Calculated properties

At the PET-OMat-S (machine-learned potential) level, KErS2 [#194] shows a formation enthalpy of -1.89 eV/atom.
At the DFT (PBEsol) level, Au2CdGeS4 [I-42m] shows a formation enthalpy of -0.21 eV/atom.
According to DFT (PBEsol), TiNb3Co7Al [#160] has a formation enthalpy of -0.29 eV/atom.
According to DFT (PBEsol), Y2TaMoCSi2 [Cm] has a formation enthalpy of -0.65 eV/atom.
According to MACE-MPA-0 (machine-learned potential), CrS2 [#164] (remark: doubtful: it includes the strain energy of another functional's geometry) has a formation enthalpy of -0.51 eV/atom.
At the SevenNet-l3i5 (machine-learned potential) level, Y2Pt3Pd3 [#47] shows a formation enthalpy of -0.94 eV/atom.
According to PET-MAD-S 1.6+D3(BJ) (machine-learned potential), AgIn2AsS2 [I-4m2] has a formation enthalpy of -0.51 eV/atom.
At the r2SCAN+rVV10 level, W2CoNiSi2 [#166] shows a formation enthalpy of 0.22 eV/atom.
According to MS1, MgSc2O4 [#64] has a formation enthalpy of -3.24 eV/atom.
According to DFT (PBEsol), AgHgSbSe2 [#11] has a formation enthalpy of -0.04 eV/atom.
According to optPBE-vdW, Hf2IrPdSi2 [P21/c] (remark: doubtful: it includes the strain energy of another functional's geometry) has a formation enthalpy of -0.94 eV/atom.
According to WC, Ti2TaOs [#123] (remark: doubtful: it includes the strain energy of another functional's geometry) has a formation enthalpy of -0.33 eV/atom.